First-principles data

## α-BeCl2 (space group Ibam), +2% biaxial strain in the (100) plane, other dimensions held
LDA results
theoretical band gap: 6.1 eV